Calculated properties

Cd2Zn4S3Se3 (space group P3m1, No. 156) | PBEsol (remark: without LO-TO splitting) | highest-frequency Γ mode without LO–TO splitting 320 cm^-1
AlY2LuO6 (space group P3m1, No. 156) | PBEsol (remark: without LO-TO splitting) | highest-frequency Γ mode without LO–TO splitting 673 cm^-1